Formula  Space group  Method  Remark  Mean atomic volume [Å3/atom]
BeS3  P-421m  WC  doubtful: it relaxed to a cell whose proportions differ from the given one's by over 8%  17.9